Simulation summary

1. TaNbN in P31m: PBEsol D(E) averaged from about 0.2 eV below to about 0.2 eV above E$_{F}$ 0.370 states/eV per atom, arithmetic mean of the Voigt and Reuss shear moduli 145.6 GPa, VRH-averaged elastic modulus E 374.1 GPa, C11 472.7 GPa, C12 180.5 GPa, C13 208.6 GPa
2. Nb$_{2}$Ag in I4/mcm: r2SCAN+D3(BJ)-ATM (remark: doubtful: the average over energy may be far from the value at the Fermi level itself, and can even change the other way) D(E) averaged from about 0.2 eV below to about 0.2 eV above E$_{F}$ 1.088 states/eV per atom
3. Hf2MoN3 in Immm: SCAN D(E) averaged from about 0.2 eV below to about 0.2 eV above E$_{F}$ 0.339 states/eV per atom
4. silver monofluoride in P6$_{3}$/mmc: WC D(E) averaged from about 0.2 eV below to about 0.2 eV above E$_{F}$ 0.386 states/eV per atom, mean carrier speed at the Fermi energy 1.338 10⁵ m/s
5. Ti$_{2}$CSn in R$\bar{3}$m: HSE06 D(E) averaged from about 0.2 eV below to about 0.2 eV above E$_{F}$ 0.434 states/eV per atom, mean carrier speed at the Fermi energy 5.041 10⁵ m/s
6. CoAl$_{2}$ in Fm$\bar{3}$m: r2SCAN D(E) averaged from about 0.2 eV below to about 0.2 eV above E$_{F}$ 0.606 states/eV per atom, mean carrier speed at the Fermi energy 5.855 10⁵ m/s
7. RuGe in P6/mmm, cell parameters taken from FeGe: WC D(E) averaged from about 0.2 eV below to about 0.2 eV above E$_{F}$ 1.245 states/eV per atom, spin polarization near the Fermi level -8.30 %, highest spin moment of any atom 0.273 Bohr magnetons
8. TiAgCu$_{4}$ in F$\bar{4}$3m, applied [001]–[110] shear of +4.5%: TM D(E) averaged from about 0.2 eV below to about 0.2 eV above E$_{F}$ 0.676 states/eV per atom
9. LaAl$_{2}$C$_{2}$ in P$\bar{3}$m1: vdW-DF-cx D(E) averaged from about 0.2 eV below to about 0.2 eV above E$_{F}$ 0.251 states/eV per atom
10. Cu$_{3}$AsS$_{4}$ in P$\bar{4}$3m, +2% strain along [110], no Poisson relaxation: r2SCAN D(E) averaged from about 0.2 eV below to about 0.2 eV above E$_{F}$ 0.305 states/eV per atom, energy difference ΔE with respect to the unstrained lattice 2.952 meV per atom, stress along the uniaxial loading direction (positive for tension) 2.415 GPa
11. CMo$_{2}$ in P$\bar{3}$m1, -0.75% biaxial strain parallel to (10$\bar{1}$0): WC D(E) averaged from about 0.2 eV below to about 0.2 eV above E$_{F}$ 0.467 states/eV per atom, mean carrier speed at the Fermi energy 6.429 10⁵ m/s, energy difference ΔE with respect to the unstrained lattice 2.437 meV per atom, ⟨σ$_{∥}$⟩ (tension positive) -4.377 GPa
12. RuRhPtAl$_{3}$ in Amm2, -1.5% biaxial strain parallel to (001): HSE06 D(E) averaged from about 0.2 eV below to about 0.2 eV above E$_{F}$ 0.149 states/eV per atom, energy difference ΔE with respect to the unstrained lattice 8.118 meV per atom, ⟨σ$_{∥}$⟩ (tension positive) -6.535 GPa
13. YRu$_{2}$GeSi in I4mm, +3% biaxial strain parallel to (001): r2SCAN (remark: doubtful: the average over energy may be far from the value at the Fermi level itself, and can even change the other way) D(E) averaged from about 0.2 eV below to about 0.2 eV above E$_{F}$ 0.427 states/eV per atom
14. FeRh3Al2 in P4/mmm, +3% uniaxial strain along [100]: r2SCAN D(E) averaged from about 0.2 eV below to about 0.2 eV above E$_{F}$ 0.395 states/eV per atom, spin polarization near the Fermi level -41.78 %, highest spin moment of any atom 3.459 Bohr magnetons, energy difference ΔE with respect to the unstrained lattice 6.891 meV per atom, stress along the uniaxial loading direction (positive for tension) 4.475 GPa
15. RuCu$_{4}$ in I4/mmm: r2SCAN+SOC D(E) averaged from about 0.2 eV below to about 0.2 eV above E$_{F}$ 0.656 states/eV per atom
16. BaLa in P$\bar{6}$m2, cell parameters taken from BaSr: HSEsol D(E) averaged from about 0.2 eV below to about 0.2 eV above E$_{F}$ 2.015 states/eV per atom, mean carrier speed at the Fermi energy 2.053 10⁵ m/s